First-principles data

α-GaN, Ga-site Al neighboring interstitial N (Al_{Ga}–N_{i}), charge +1, spin 1, about Cs symmetry, nucleus: Ga with 4 N at 1.92 to 1.95 Å, 4.56 Å from the atom with the most spin, mean of 2 alike / r²SCAN on HSE06 geometries / nuclear quadrupole coupling constant (NQCC) of gallium-69: -7.06 MHz / atomic spin population (Voronoi partitioning): 0.004 electrons